compound	symmetry	functional	shear modulus [GPa]	Young's modulus E [GPa]
orthorhombic Na2CuAl3Si3	Imm2	r2SCAN meta-GGA	30	75
monoclinic AuAlF8	P21	r2SCAN+rVV10	20	51
cubic Ac2MgIr	Fm-3m	r2SCAN+rVV10	14	39
LiCaAlN2	P21/c	r2SCAN meta-GGA	97	228
rhombohedral Cs2Rb6K4Na2Si4Te3F24	R-3m	r2SCAN meta-GGA	7	20
CeBiHf6Si8O32	Cm	r2SCAN meta-GGA	97	253
monoclinic BaPbSnTeSe2	Cm	r2SCAN+rVV10	20	50
orthorhombic VPtB3	Cmcm	DFT (PBEsol)	118	314